DFT results

formula & space group & case & method & work function φ [eV] \\
\hline
(010)-oriented monoclinic W-Mo compound WMo2 surface & C2/m, no. 12 & 6.6 Å film & vdW-DF2 & 4.48 \\